Simulation summary

formula, space group, system, functional, remark, nuclear quadrupole coupling constant (NQCC) of gallium-69 [MHz], net spin within the atom's Voronoi cell [electrons]
gallium(III) nitride, -, "Ga_N center, charge +1, spin 3/2, about C3v symmetry, nucleus: Ga with 4 Ga at 2.33 to 2.34 Å, part of the defect and with the most spin", PBEsol on HSE06 geometries, -, -0.27, 0.990
monoclinic IGZO, P2/m, "Oᵢ-Hᵢ associate, Ga and Zn ordered in rows, charge 0, spin 1/2, about C1 symmetry, nucleus: Ga with 4 O at 1.82 to 1.86 Å, 1.82 Å from the atom with the most spin", DD-PBE0 on HSE06 geometries, this charge is never the stable one, -15.0, -0.006
monoclinic gallium(III) oxide, -, "Oᵢ center, charge -1, spin 1/2, about Ci symmetry, nucleus: Ga with 6 O at 1.93 to 2.15 Å, 2.53 Å from the atom with the most spin, mean of 2 alike", DD-PBE0 on HSE06 geometries, this charge is never the stable one, 20.4, -0.005